DFT results

Crystal, Symmetry, System, Theory, Result
ferroelectric lithium tantalate, "R3c, rhombohedral", point defect Pb_Ta, DD-RSH-CAM, "distance from the Pb atom to its nearest neighbour, O (charge +3) 2.03 Å; displacement of the Pb atom from the lattice site (charge +3) 0.13 Å; distance from the Pb atom to its nearest neighbour, O (charge -1) 2.07 Å; displacement of the Pb atom from the lattice site (charge -1) 0.01 Å; distance from the Pb atom to its nearest neighbour, O (charge -3) 2.29 Å; displacement of the Pb atom from the lattice site (charge -3) 0.18 Å"
rhombohedral BTO, "R3m, rhombohedral", point defect Pb_Ba, DD-RSH-CAM, "distance from the Pb atom to its nearest neighbour, O (charge +2) 2.14 Å; displacement of the Pb atom from the lattice site (charge +2) 0.76 Å; distance from the Pb atom to its nearest neighbour, O (charge 0) 2.49 Å; displacement of the Pb atom from the lattice site (charge 0) 0.27 Å"